Simulation summary

According to PET-MAD-S 1.6 (machine-learned potential), hexagonal LiBa2AgAs2 (lithium barium silver arsenide) (P-6m2, hexagonal) has a bulk modulus of 43 GPa. At the DSH level, CsLiCdSe2 (I-4m2) (on the lattice of CsLiCdS2) shows a calculated band gap of 3.47 eV. At the MACE-MPA-0 (machine-learned potential) level, hexagonal intermetallic Nb4Au3 (P6/mmm, hexagonal) shows a formation energy of 0.04 eV/atom. According to rVV10, rhombohedral TiAs2S6 (R3, rhombohedral) (+1.5% biaxial strain in the (0001) plane, other dimensions held) has an energy relative to the unstrained cell of 2.495 meV/atom and a mean in-plane stress, positive in tension of 1.073 GPa. According to HSE06, InB4N3P2 (Imm2) has a calculated band gap of 1.76 eV. According to PBEsol, Ba2Zn (Amm2) (remark: without LO-TO splitting) has a highest zone-center phonon frequency of 115 cm-1. According to r2SCAN, trigonal In2GaAsSb2 (P3m1, trigonal) (+0.75% biaxial strain in the (0001) plane) has a lowest optical phonon at the zone centre (negative if imaginary) of 25.76 cm⁻¹. According to PET-MAD-S 1.6 (machine-learned potential), Ta2TiN3 (P63/mmc) has an elastic constant C44 of 249.6 GPa, a Poisson's ratio (Hill average) of 0.202, a longitudinal speed of sound in a polycrystal of 6.842 km/s, a transverse speed of sound in a polycrystal of 4.183 km/s and an elastic Debye temperature of 629.2 K. According to r2SCAN+rVV10, Ge2ScSbSe5 (R3m) (remark: without LO-TO splitting) has a highest zone-center phonon frequency of 278 cm-1. According to HSE06, famatinite (Cu3SbS4) (+1.6% biaxial strain in the (100) plane) (remark: doubtful) has a calculated smallest direct gap of 0.750 eV. In the lab, unstrained Cu3SbS4 (famatinite, I-42m) shows a band gap of 0.74 eV (298 K). At the r2SCAN level, tetragonal Ni2B (nickel boride) (I4/mcm, tetragonal) (-2.4% uniaxial strain along [001]) shows a mean transverse strain of 0.693 %. According to HSE06, cubic intermetallic ZrIr7 (Fm-3m, cubic) has a density of states within about 0.2 eV of the Fermi level of 0.709 states/eV per atom.